Crystal; Symmetry; Functional; Atomic volume [Å³/atom]
Ba5In3; #130; DFT-r2SCAN; 46.0
Ni2Ru4Pt3; #12; DFT-r2SCAN; 13.5
VMo; Cmmm; DFT-r2SCAN; 14.4
Na3ScTi2Se6; C2/m; DFT-r2SCAN; 22.0
RbIrF6 (rubidium hexafluoroiridate(V)); #166; DFT-r2SCAN; 16.3
CaLaAgSe3; Cmcm; r2SCAN+rVV10; 26.0
Cs2NbSeBr5; #107; r2SCAN+rVV10; 33.7
HfCu6Al; Pmm2; DFT-r2SCAN; 13.0
Ba2Pt2Sb; #15; r2SCAN+rVV10; 26.8
CsYO2; P63/mmc; DFT-r2SCAN; 18.5
Sc2NbNi9; #123; DFT-r2SCAN; 12.2
Sc2Pd2Ga; #71; DFT-r2SCAN; 18.1
Cr5RhIr6; Immm; DFT-r2SCAN; 13.7
CeEuP2; #166; r2SCAN+rVV10; 25.1
NbPt5; #65; DFT-r2SCAN; 15.6
BaPd2Si; Pmmn; DFT-r2SCAN; 22.9
Sb5(PO4)6; #1; DFT-r2SCAN; 14.7
CsCr3S5; C2/m; DFT-r2SCAN; 20.2
Sc4ZnGaO; Cmcm; DFT-r2SCAN; 18.3
Sr3AuZn; #59; DFT-r2SCAN; 36.2
LaFe2Si; #160; DFT-r2SCAN; 19.1
YCoGa4; Pmma; DFT-r2SCAN; 16.6
GdNiBr; #164; r2SCAN+rVV10; 24.0
RhTi2S4; #12; DFT-r2SCAN; 16.5